the (11-20) hexagonal Hf₄GaSnN₂ surface (P-6m2) (thickness t = 8.0 Å) was studied in HSE06 (remark: doubtful: it includes the strain energy of another functional's geometry), where its surface formation energy equals 1.8 J m⁻².
the (100) tetragonal TaSiP surface (P4/nmm) (thickness t = 6.8 Å) was studied in r²SCAN, where its surface formation energy equals 2.2 J m⁻².